DFT results

TASK run on missing O atom near the interface of noncrystalline Al₂O₃ with the β-Ga₂O₃(2̄01) surface, 5.4 Å from interface 2 in a-Al₂O₃, coordinated by 3 Al (remark: one site in one model; a metastable level in HSE06; not converged with the cell's size; a lower structure may be missing; the same calculation in HSE06 missed its lab check) finished: defect transition energy (+2/+1) measured upward from the top of the β-Ga₂O₃ valence band = 3.65 eV